orthorhombic NaTmYb2O4 [Cmmm]
functional: r2SCAN
formation energy from the elements: -3.14 eV/atom